First-principles data

F-terminated amorphous Al2O3 (7.2 F nm⁻²), surface Al atom (bonded to F and 4 O, and to Cl of the adsorbate; 1.8 Å below the adsorbate-free surface's top heavy atom) beside intact adsorbed SiH2Cl2, θ = 0.90 nm⁻² | r²SCAN ΔSCF on r²SCAN+rVV10 geometries (remark: its lab check passed, but had no case like this; one small patch, and a learned potential made the glass; the surface is metastable, as it has a lower form; its calibration, in a metal, may not carry over) | aluminum 2p3/2 ionisation energy referred to the adsorbate-free surface's vacuum level after calibration against a single measured line: 81.92 eV